| Crystal | Method | Remark | Bond dissociation energy D_0 [eV] |
|---|---|---|---|
| reaction MgClBr(g) → MgCl(g) + Br(g) | PBE0-D3(BJ)//ωB97X-D3(BJ) | not checked against measurements | 4.01 |
| reaction MoOFCl(g) → MoFCl(g) + O(g) | r2SCAN-D4//ωB97X-D3(BJ) | not checked against measurements | 6.84 |
| the gas-phase dissociation WOBr4 → WBr4 + O | PBE0-D3(BJ)//ωB97X-D3(BJ) | not checked against measurements | 5.75 |
| dissociation of gaseous Ru(CO)2(NH3) into Ru(CO)2 and NH3 | ωB97M-V//ωB97X-D3(BJ) | not checked against measurements | 1.36 |
| gas-phase dissociation GaH(OMe) → GaH + OCH3 | B2GP-PLYP-D3(BJ)//ωB97X-D3(BJ) | not checked against measurements | 2.42 |
| the gas-phase dissociation TiCl(NH2)2 → TiCl(NH2) + NH2 | PBE0-D3(BJ)//ωB97X-D3(BJ) | not checked against measurements | 3.94 |
| the gas-phase dissociation InH2(NH2) → InH2 + NH2 | B2GP-PLYP-D3(BJ)//ωB97X-D3(BJ) | not checked against measurements | 3.28 |
| the gas-phase dissociation Rh(OH) → Rh + OH | CCSD(T)//ωB97X-D3(BJ) | not checked against measurements; a ground state's spin is unsure; an atom's spin-orbit lowering may be too small | 3.02 |
| gas-phase dissociation ZnMe(NHMe) → Zn(NHMe) + CH3 | B2GP-PLYP-D3(BJ)//ωB97X-D3(BJ) | not checked against measurements | 3.17 |
| the gas-phase dissociation In(O)Me → InMe + O | CCSD(T)//ωB97X-D3(BJ) | not checked against measurements | 3.45 |
| reaction NbF4(g) → NbF3(g) + F(g) | r2SCAN-D4//ωB97X-D3(BJ) | not checked against measurements; a ground state's spin is unsure | 5.83 |
| the gas-phase dissociation BHI2 → BI2 + H | ωB97M-V//ωB97X-D3(BJ) | not checked against measurements | 4.38 |